Q: What does r2SCAN give for a Ga atom (bonded to 4 O; 3.85 Å from the defect) at an O vacancy (charge 0; the missing O was bonded to 1 In, 2 Ga and 1 Zn; nearest metals Ga at 1.5 Å, Ga at 1.7 Å, Zn at 2.2 Å, In at 2.4 Å and Ga at 3.5 Å) in amorphous InGaZnO4 (remark: not checked against measurements; a learned potential made the glass; with the core hole its sign may differ)?
A: The initial-state Ga 1s binding-energy shift (relative to its element's mean in the defect-free film) is 0.16 eV and the initial-state Ga 1s binding-energy shift (relative to the same atom without the defect) is 0.14 eV.